Within SevenNet-0 (machine-learned potential), Ni3GeSi2 [No. 11] is found to have a volume of 12.3 Å³/atom.

TlNiGaF6 [P312] was studied in PET-OMat-S (machine-learned potential), where its volume equals 16.7 Å³/atom.